PBEsol gives AlBrN2Sn(100) (I-4m2) (d_slab = 7.4 Å) a surface energy γ of 0.72 J m-2.